Calculated properties

Compound, Symmetry, System, Method, Remark, Result
TiSi2, Fddd, "free-standing 1.21 nm diameter [100] nanowire, with a the shortest axis and c the longest, 39 atoms per repeat, as Ti13Si26, 300 K, current along the wire, by projection on atomic spheres", DFT (r2SCAN), partly reconstructed from the ideal cut, share of the ballistic conductance (on the undercoordinated atoms) 76.0 %
gaseous MnO2Cl, -, name: chlorodioxomanganese, ωB97X-D3(BJ), a ground state's spin is unsure, Hirshfeld charge on the Mn atom 0.59 e; Hirshfeld charge on each O atom -0.22 e; Hirshfeld charge on the Cl atom -0.14 e; Hirshfeld spin population on the Mn atom 1.98; Hirshfeld spin population on each O atom -0.04; Hirshfeld spin population on the Cl atom 0.10
reaction of adsorbed TaF2 with adsorbed H to form adsorbed TaF and HF on the N-terminated (10-11) surface of ε-TaN, -, -, harmonic transition-state theory on rev-vdW-DF2, "this method missed its lab check on barriers; freeing the products takes more than this barrier; only an estimate, as no saddle converged; a reactant or product has no intact minimum", "log10 of the forward rate constant in s⁻¹ (200 °C, per site at unit coverages) -16.7; log10 of the forward rate constant in s⁻¹ (300 °C, per site at unit coverages) -11.4; log10 of the forward rate constant in s⁻¹ (400 °C, per site at unit coverages) -7.6"
P substituting for Ru at the coincidence interface of RuAl(110) with Ta-terminated WC-type TaN(0001), -, "substituting on the most compressed Ru site, one solute atom per 1.51 nm², matched at 6:10 surface cells, rotated by 24.7°, TaN strained by 1.6% and -0.5%", DFT (r2SCAN), "not checked against measurements; an idealized interface, with no sites tried inside the TaN; a lower, rearranged form isn't counted", segregation energy from a substitutional site in bulk RuAl (negative if bound) 0.17 eV
NbNiP, Pnma, "r2SCAN structure, axes b < a < c", r2SCAN + Boltzmann transport with a constant relaxation time, this method missed its lab check on Hall coefficients for a constant mean free path; the mean Hall coefficient's sign depends on the scattering that is assumed, ordinary weak-field Hall coefficient at 295 K (negative if electron-like) (field along a) 3.66 ×10⁻¹⁰ m³/C; ordinary weak-field Hall coefficient at 295 K (negative if electron-like) (field along b) 10.3 ×10⁻¹⁰ m³/C; ordinary weak-field Hall coefficient at 295 K (negative if electron-like) (field along c) -32.4 ×10⁻¹⁰ m³/C; ordinary weak-field Hall coefficient at 295 K (negative if electron-like) (averaged over directions) -6.14 ×10⁻¹⁰ m³/C
O monovacancy close to the am-Al2O3/beta-Ga2O3(-201) heterointerface, -, "0.8 Å into the β-Ga2O3 from interface 2, at a site bonded to 3 Ga", hybrid DFT (HSE06), one site in one model; a metastable level; this method missed its lab check; includes rebonding, vertical level above valence band of β-Ga2O3 (charge +1 to 0) 4.14 eV; relaxation energy after the vertical transition (charge +1 to 0) 1.43 eV; vertical level above valence band of β-Ga2O3 (charge 0 to +1) 1.22 eV; relaxation energy after the vertical transition (charge 0 to +1) 1.49 eV; mass-weighted displacement ΔQ between the charge states (+1/0) 4.2 amu^½ Å
amorphous HfO2 with 6.7 OH per nm², -, "reaction O-H* + PCl3 → O-PCl2* + HCl, 1.19 nm² cell, gas at 10 Pa", transition-state theory on ωB97M-V//r2SCAN+rVV10, r2SCAN+rVV10 missed its lab check on sticking probabilities; one patch of a glass that a learned potential made; other bonds change too; with estimated vibrations, log10 of the rate constant of the reaction from the adsorbed state in s⁻¹ (250 °C) 4.4
bare (110)-oriented molybdenum surface, -, "C atom (bonded to H and 2 C, and to 3 Mo of the surface; one of 2 alike) of intact adsorbed (benzene)(1,3-cyclohexadiene)ruthenium, coverage 0.89 per nm²", r2SCAN ΔSCF on r2SCAN+rVV10 geometries, "its lab check passed, but had no case like this; partly dissociated, with a bond stretched by over 18%", "core-level C 1s binding energy (from the Fermi level, calibrated to one measured line) 284.41 eV"
Al/Co-terminated CoAl(110) with adsorbed Al(C2H5)Cl, -, -, optB88-vdW//rev-vdW-DF2, the same calculation in rev-vdW-DF2 missed its lab check, "formation energy (against Al(s), CH4(g), HCl(g) and H2(g)) -1.65 eV"
gaseous NiHF⁺, -, "doublet, rearranged, cation of: fluorohydridonickel", ωB97X-D3(BJ), -, Ni-H distance 2.781 Å; Ni-F distance 2.039 Å; F-Ni-H angle 14 degrees
amorphous indium gallium zinc oxide with an atomic ratio of In:Ga:Zn = 4:2:3, -, "O atom (bonded to 3 In and 1 Zn; 2.62 Å from the defect) at interstitial H (charge -1; as H on metal; nearest metals In at 1.8 Å, In at 2.1 Å, Zn at 2.5 Å, Ga at 2.5 Å and Zn at 3.2 Å)", DFT (r2SCAN), such values missed their lab check; a learned potential made the glass; usually not the lowest form at this charge, quadrupole coupling C_Q of ¹⁷O 3.78 MHz; field-gradient asymmetry η 0.63
gas-phase reaction InCl2(NHMe) → InCl2 + NHMe, -, -, PBE0-D3(BJ), not checked against measurements, bond dissociation enthalpy at 298 K 240.0 kJ/mol; reaction entropy at 298 K and 1 bar 168 J/(mol K)